Simulation summary

rhombohedral AgAu2Ba4Bi (space group R3m), 25% unlike-species pairs, R3m ordering | HSE06 hybrid DFT | computed band gap 0.00 eV
hexagonal Te2Zr (space group P63mc) | r2SCAN+rVV10 | computed band gap 0.00 eV
cubic antiperovskite OSnSr3, -2% equibiaxial strain in (001) | HSE06 hybrid DFT | computed band gap 0.00 eV
C6Br6 (space group P21/c) | DFT-LDA | computed band gap 2.29 eV